Q: What does DFT (PBEsol) give for InAlS2 in Cc?
A: The average S-site bond length (2 nearest neighbors) is 2.255 Å.